[RPBE-D3//r2SCAN+rVV10] MeOH adsorbed on amorphous SiO2 with 4.1 F per nm², coverage 0.69 per nm², intact (remark: not checked against measurements; one small patch, and a learned potential made the glass; the surface is metastable, as it has a lower form): adsorption energy (negative if bound) = -0.29 eV